Formula & Symmetry & Case & Functional & Result \\
\hline
monoclinic Ti2NbN3 & C2/m & +1.2% shear strain between [010] and [100] & r²SCAN & average DOS within approximately ±0.4 eV of the Fermi level 0.407 states/eV per atom \\
trigonal Ti3O & P312 & -1% biaxial strain in the (0001) plane & GGA-PBEsol & average DOS within approximately ±0.4 eV of the Fermi level 0.621 states/eV per atom; energy difference ΔE with respect to the unstrained lattice 2.843 meV atom⁻¹; average in-plane normal stress (+ tensile, − compressive) -3.469 GPa \\
monoclinic HfZrN2 & C2/m & R-3m order & LAK & average DOS within approximately ±0.4 eV of the Fermi level 0.293 states/eV per atom \\
tetragonal BaMn2As2 (barium manganese arsenide) & I4/mmm & no spin & GGA-PBEsol & average DOS within approximately ±0.4 eV of the Fermi level 1.258 states/eV per atom; energy difference ΔE with respect to the ferromagnetically initialised state 215.2 meV per Mn atom \\